Simulation summary

1. Sn3Cu2La (P6/mmm, hexagonal): SG4 average volume per atom 22.0 Å3/atom
2. Sn2Ti6O (P-3m1, trigonal): MACE-MPA-0 (machine-learned potential) average volume per atom 16.2 Å3/atom